the reaction SiHBr* → SiH* + Br* on Si-terminated C49-TiSi2(021) (axes a < c < b) | rev-vdW-DF2 (remark: not checked against measurements) | reaction energy with each species adsorbed separately: -0.73 eV